Computed values

Experiment gives bulk CuGaSe2 (chalcopyrite, I-42d) a band gap of 1.7 eV. With rSCAN, we obtain for the (110) surface of chalcopyrite CuGaSe2 (I-42d) (5.9 Å film) a computed E_gap of 0.77 eV.